| Compound | Space group | Functional | Absorption cross section per unit volume of a small sphere in water from 400 to 700 nm [μm²/μm³] | Absorption cross section per unit volume of a small sphere in water from 700 to 1350 nm [μm²/μm³] |
|---|---|---|---|---|
| cubic TiCoZnAl | F-43m | r2SCAN | 12 | 3.2 |